Computed values

| Formula | Case | Functional | Remark | Nuclear quadrupole coupling constant C_Q of ¹⁷O [MHz] |
|---|---|---|---|---|
| amorphous InGaZnO4 | O atom (bonded to 1 In and 2 Ga at 1.81 to 2.25 Å), defect-free, melt-quenched sample 5 | HSE06 on r2SCAN geometries | such values missed their lab check; a learned potential made the glass | 5.76 |